Calculated properties

Crystal	Symmetry	Theory	Result
FeRu5Zr6	Immm, No. 71	r2SCAN meta-GGA	zz component of the Fe electric-field-gradient tensor in its principal axis system -0.22 ×10²¹ V/m²; (Vxx − Vyy)/Vzz at the Fe site 0.54
CrGaMn	I4mm, No. 107	r2SCAN meta-GGA	zz component of the Cr electric-field-gradient tensor in its principal axis system -1.03 ×10²¹ V/m²; (Vxx − Vyy)/Vzz at the Cr site 0.00; Cr quadrupolar coupling constant CQ (absolute value) 3.75 MHz; maximum chromium nuclear quadrupole resonance (NQR) frequency 1.88 MHz; zz component of the Mn electric-field-gradient tensor in its principal axis system -0.95 ×10²¹ V/m²; (Vxx − Vyy)/Vzz at the Mn site 0.00
BiGaSr4	C2/c, No. 15	r2SCAN meta-GGA	zz component of the Ga electric-field-gradient tensor in its principal axis system 10.1 ×10²¹ V/m²; (Vxx − Vyy)/Vzz at the Ga site 0.28; Ga quadrupolar coupling constant CQ (absolute value) 41.7 MHz; maximum gallium nuclear quadrupole resonance (NQR) frequency 21.1 MHz; zz component of the Bi electric-field-gradient tensor in its principal axis system 15.2 ×10²¹ V/m²; (Vxx − Vyy)/Vzz at the Bi site 0.75
GaIn3Mg	P-1, No. 2	r2SCAN meta-GGA	zz component of the Mg electric-field-gradient tensor in its principal axis system 0.49 ×10²¹ V/m²; (Vxx − Vyy)/Vzz at the Mg site 0.87; Mg quadrupolar coupling constant CQ (absolute value) 2.36 MHz; maximum magnesium nuclear quadrupole resonance (NQR) frequency 0.638 MHz; zz component of the Ga electric-field-gradient tensor in its principal axis system -2.42 ×10²¹ V/m²; (Vxx − Vyy)/Vzz at the Ga site 0.44
CaRhSb2	P4/nmm, No. 129	r2SCAN meta-GGA	zz component of the Ca electric-field-gradient tensor in its principal axis system -0.92 ×10²¹ V/m²; (Vxx − Vyy)/Vzz at the Ca site 0.00; Ca quadrupolar coupling constant CQ (absolute value) 0.908 MHz; maximum calcium nuclear quadrupole resonance (NQR) frequency 0.194 MHz; zz component of the Rh electric-field-gradient tensor in its principal axis system -0.21 ×10²¹ V/m²; (Vxx − Vyy)/Vzz at the Rh site 0.00
C6Nb5Sc	C2/m, No. 12	r2SCAN meta-GGA	zz component of the Sc electric-field-gradient tensor in its principal axis system -0.25 ×10²¹ V/m²; (Vxx − Vyy)/Vzz at the Sc site 0.27; Sc quadrupolar coupling constant CQ (absolute value) 1.35 MHz; maximum scandium nuclear quadrupole resonance (NQR) frequency 0.287 MHz
BaNiPaSe4	P21/m	r2SCAN+rVV10	zz component of the Ba electric-field-gradient tensor in its principal axis system 5.97 ×10²¹ V/m²; (Vxx − Vyy)/Vzz at the Ba site 0.49; Ba quadrupolar coupling constant CQ (absolute value) 34.0 MHz; maximum barium nuclear quadrupole resonance (NQR) frequency 17.7 MHz; zz component of the Ni electric-field-gradient tensor in its principal axis system -6.47 ×10²¹ V/m²; (Vxx − Vyy)/Vzz at the Ni site 0.29
Ca6Pd2Si	P-62m, No. 189	r2SCAN meta-GGA	zz component of the Pd electric-field-gradient tensor in its principal axis system -3.61 ×10²¹ V/m²; (Vxx − Vyy)/Vzz at the Pd site 0.00; Pd quadrupolar coupling constant CQ (absolute value) 57.6 MHz; maximum palladium nuclear quadrupole resonance (NQR) frequency 17.3 MHz; zz component of the Si electric-field-gradient tensor in its principal axis system -2.14 ×10²¹ V/m²; (Vxx − Vyy)/Vzz at the Si site 0.00
Cr2MgO8Pb	P-3m1, No. 164	r2SCAN meta-GGA	zz component of the Pb electric-field-gradient tensor in its principal axis system -29.1 ×10²¹ V/m²; (Vxx − Vyy)/Vzz at the Pb site 0.00; zz component of the Mg electric-field-gradient tensor in its principal axis system -0.52 ×10²¹ V/m²; (Vxx − Vyy)/Vzz at the Mg site 0.00; Mg quadrupolar coupling constant CQ (absolute value) 2.52 MHz; maximum magnesium nuclear quadrupole resonance (NQR) frequency 0.755 MHz
BiI6KTl2	R3, No. 146	r2SCAN+rVV10	zz component of the K electric-field-gradient tensor in its principal axis system 0.72 ×10²¹ V/m²; (Vxx − Vyy)/Vzz at the K site 0.00; K quadrupolar coupling constant CQ (absolute value) 1.05 MHz; maximum potassium nuclear quadrupole resonance (NQR) frequency 0.525 MHz; zz component of the Bi electric-field-gradient tensor in its principal axis system -0.68 ×10²¹ V/m²; (Vxx − Vyy)/Vzz at the Bi site 0.00
MnPt3	P6_3/mmc, No. 194	r2SCAN meta-GGA	zz component of the Mn electric-field-gradient tensor in its principal axis system 0.14 ×10²¹ V/m²; (Vxx − Vyy)/Vzz at the Mn site 0.00; Mn quadrupolar coupling constant CQ (absolute value) 1.14 MHz; maximum manganese nuclear quadrupole resonance (NQR) frequency 0.341 MHz
CaGe3Zn4	P4/mmm, No. 123	r2SCAN meta-GGA	zz component of the Ca electric-field-gradient tensor in its principal axis system 0.69 ×10²¹ V/m²; (Vxx − Vyy)/Vzz at the Ca site 0.00; Ca quadrupolar coupling constant CQ (absolute value) 0.676 MHz; maximum calcium nuclear quadrupole resonance (NQR) frequency 0.145 MHz; zz component of the Zn electric-field-gradient tensor in its principal axis system -1.14 ×10²¹ V/m²; (Vxx − Vyy)/Vzz at the Zn site 0.99
Ba3LiO6Sb	R-3c, No. 167	r2SCAN meta-GGA	zz component of the Li electric-field-gradient tensor in its principal axis system -0.089 ×10²¹ V/m²; (Vxx − Vyy)/Vzz at the Li site 0.00; Li quadrupolar coupling constant CQ (absolute value) 0.086 MHz; maximum lithium nuclear quadrupole resonance (NQR) frequency 0.043 MHz; zz component of the Ba electric-field-gradient tensor in its principal axis system 11.3 ×10²¹ V/m²; (Vxx − Vyy)/Vzz at the Ba site 0.79
Co2InLa5	Immm, No. 71	r2SCAN meta-GGA	zz component of the Co electric-field-gradient tensor in its principal axis system -2.20 ×10²¹ V/m²; (Vxx − Vyy)/Vzz at the Co site 0.78; Co quadrupolar coupling constant CQ (absolute value) 22.3 MHz; maximum cobalt nuclear quadrupole resonance (NQR) frequency 4.47 MHz; zz component of the In electric-field-gradient tensor in its principal axis system 10.8 ×10²¹ V/m²; (Vxx − Vyy)/Vzz at the In site 0.65
CoMgSc4	F-43m, No. 216	r2SCAN meta-GGA	zz component of the Mg electric-field-gradient tensor in its principal axis system -0.53 ×10²¹ V/m²; (Vxx − Vyy)/Vzz at the Mg site 0.00; Mg quadrupolar coupling constant CQ (absolute value) 2.56 MHz; maximum magnesium nuclear quadrupole resonance (NQR) frequency 0.767 MHz; zz component of the Co electric-field-gradient tensor in its principal axis system 7.05 ×10²¹ V/m²; (Vxx − Vyy)/Vzz at the Co site 0.00
Hg2STe	R3m, No. 160	r2SCAN+rVV10	zz component of the Te electric-field-gradient tensor in its principal axis system 12.6 ×10²¹ V/m²; (Vxx − Vyy)/Vzz at the Te site 0.00; zz component of the S electric-field-gradient tensor in its principal axis system -1.72 ×10²¹ V/m²; (Vxx − Vyy)/Vzz at the S site 0.00; S quadrupolar coupling constant CQ (absolute value) 2.88 MHz; maximum sulfur nuclear quadrupole resonance (NQR) frequency 1.44 MHz
AlAm3S6	Cmc2_1, No. 36	r2SCAN meta-GGA	zz component of the Al electric-field-gradient tensor in its principal axis system -0.64 ×10²¹ V/m²; (Vxx − Vyy)/Vzz at the Al site 0.15; Al quadrupolar coupling constant CQ (absolute value) 2.27 MHz; maximum aluminum nuclear quadrupole resonance (NQR) frequency 0.677 MHz
BMnNi2O5	Pbam, No. 55	r2SCAN+U	zz component of the Mn electric-field-gradient tensor in its principal axis system -5.53 ×10²¹ V/m²; (Vxx − Vyy)/Vzz at the Mn site 0.92; Mn quadrupolar coupling constant CQ (absolute value) 44.1 MHz; maximum manganese nuclear quadrupole resonance (NQR) frequency 11.8 MHz; zz component of the B electric-field-gradient tensor in its principal axis system 2.75 ×10²¹ V/m²; (Vxx − Vyy)/Vzz at the B site 0.02
ReTc	P-6m2	r2SCAN meta-GGA	zz component of the Re electric-field-gradient tensor in its principal axis system 2.25 ×10²¹ V/m²; (Vxx − Vyy)/Vzz at the Re site 0.00; Re quadrupolar coupling constant CQ (absolute value) 105 MHz; maximum rhenium nuclear quadrupole resonance (NQR) frequency 31.6 MHz; zz component of the Tc electric-field-gradient tensor in its principal axis system -5.53 ×10²¹ V/m²; (Vxx − Vyy)/Vzz at the Tc site 0.00
CuFr2I4	P2_1/m, No. 11	r2SCAN+rVV10	zz component of the Cu electric-field-gradient tensor in its principal axis system -12.4 ×10²¹ V/m²; (Vxx − Vyy)/Vzz at the Cu site 0.26; Cu quadrupolar coupling constant CQ (absolute value) 65.8 MHz; maximum copper nuclear quadrupole resonance (NQR) frequency 33.3 MHz
Bi2Pt3	Ibam, No. 72	r2SCAN meta-GGA	zz component of the Bi electric-field-gradient tensor in its principal axis system 23.0 ×10²¹ V/m²; (Vxx − Vyy)/Vzz at the Bi site 0.32; Bi quadrupolar coupling constant CQ (absolute value) 234 MHz; maximum bismuth nuclear quadrupole resonance (NQR) frequency 38.7 MHz
B2GaRu5Zr2	P4/mbm, No. 127	r2SCAN meta-GGA	zz component of the Zr electric-field-gradient tensor in its principal axis system -5.60 ×10²¹ V/m²; (Vxx − Vyy)/Vzz at the Zr site 0.93; Zr quadrupolar coupling constant CQ (absolute value) 23.9 MHz; maximum zirconium nuclear quadrupole resonance (NQR) frequency 6.38 MHz; zz component of the Ga electric-field-gradient tensor in its principal axis system 3.45 ×10²¹ V/m²; (Vxx − Vyy)/Vzz at the Ga site 0.00
GaHfN2Ta2	P6_3/mmc, No. 194	r2SCAN meta-GGA	zz component of the Ga electric-field-gradient tensor in its principal axis system -13.7 ×10²¹ V/m²; (Vxx − Vyy)/Vzz at the Ga site 0.00; Ga quadrupolar coupling constant CQ (absolute value) 56.6 MHz; maximum gallium nuclear quadrupole resonance (NQR) frequency 28.3 MHz; zz component of the Hf electric-field-gradient tensor in its principal axis system -1.02 ×10²¹ V/m²; (Vxx − Vyy)/Vzz at the Hf site 0.00
CrF6LiMg	P-31c, No. 163	r2SCAN+U	zz component of the Li electric-field-gradient tensor in its principal axis system -0.057 ×10²¹ V/m²; (Vxx − Vyy)/Vzz at the Li site 0.00; Li quadrupolar coupling constant CQ (absolute value) 0.055 MHz; maximum lithium nuclear quadrupole resonance (NQR) frequency 0.028 MHz; zz component of the Mg electric-field-gradient tensor in its principal axis system -0.016 ×10²¹ V/m²; (Vxx − Vyy)/Vzz at the Mg site 0.00